First-principles data

Q: What does PBEsol+DMFT give for Rh substituting for Co in AgCoF4 (space group P2/m) (1 in 4)?
A: The largest lasting moment of a d shell in the paramagnet is 2.870 μB and the largest instantaneous moment of a d shell is 2.894 μB.

Q: What does PBEsol+DMFT give for a P-for-Se substitution (P$_{\mathrm{Se}}$) in Sr$_{2}$Mn$_{2}$OSe$_{2}$F$_{2}$ (space group I4/mmm, no. 139) (1 of 8 replaced)?
A: The largest lasting moment of a d shell in the paramagnet is 4.762 μB and the largest instantaneous moment of a d shell is 4.787 μB.

Q: What does PBEsol+DMFT give for RhZnSn (space group F-43m, no. 216)?
A: The largest lasting moment of a d shell in the paramagnet is 0.044 μB and the largest instantaneous moment of a d shell is 1.070 μB.

Q: What does PBEsol+DMFT give for Nb$_{4}$N$_{3}$ (space group Fmmm, no. 69)?
A: The largest lasting moment of a d shell in the paramagnet is 0.078 μB, the largest instantaneous moment of a d shell is 1.635 μB and the mass enhancement of the quasiparticles is 1.097.

Q: What does PBEsol+DMFT give for SrNiF$_{4}$ (space group Cmc2$_{1}$, no. 36) (remark: not the ground state)?
A: The largest lasting moment of a d shell in the paramagnet is 1.931 μB and the largest instantaneous moment of a d shell is 1.948 μB.

Task: estimate the PBEsol+DMFT result for Co$_{2}$AgSb$_{4}$ (space group C2/m, no. 12).
Answer: largest lasting moment of a d shell in the paramagnet 0.112 μB, largest instantaneous moment of a d shell 1.340 μB and mass enhancement of the quasiparticles 1.204

Q: What does PBEsol+DMFT give for a (11-20) film of V2IrC (about 7 Å thick (on the ordered crystal's own axes), with Ru for the outermost Ir)?
A: The largest lasting moment of a d shell in the paramagnet is 0.328 μB, the largest instantaneous moment of a d shell is 1.865 μB and the mass enhancement of the quasiparticles is 1.233.

Q: What does PBEsol+DMFT give for a (100)-oriented film of Pt$_{4}$Ni$_{4}$Ga (with a thickness of about 8 Å, orientation given in the ordered crystal's own axes)?
A: The largest lasting moment of a d shell in the paramagnet is 0.570 μB, the largest instantaneous moment of a d shell is 1.045 μB and the mass enhancement of the quasiparticles is 2.001.